{"formula": "a free-standing (100) film of 6 cation layers cut from polar orthorhombic (Pca21) ZrO2", "case": "polar axis c, 1×2 cell, bare, doped with 2 Al for Zr and 1 O vacancy per 51 Å² cell, dopants in the second cation layer", "xc": "one-shot HSE06 on r²SCAN+rVV10 orbitals and geometries", "remark": "not checked against measurements; the doped film is only metastable", "dissolution energy of α-Al₂O₃ in the host, with monoclinic ZrO2 expelled [eV per Al]": 0.724}
{"formula": "free-standing (101) slab of tetragonal (P42/nmc) HfO2 with 6 cation layers", "case": "indexed on a 3.6 × 3.6 × 5.2 Å cell, bare, doped with 1 Al for Hf and 1 interstitial H per 45 Å² cell, dopants in the second cation layer", "xc": "r²SCAN on r²SCAN+rVV10 geometries", "remark": "not checked against measurements; the doped film is only metastable", "ΔE_sol(Al) (corundum + H2O in, monoclinic HfO2 out) [eV per Al]": 0.622, "E_vac offset change vs. undoped film (dopant-side face − far face) [eV]": -0.22}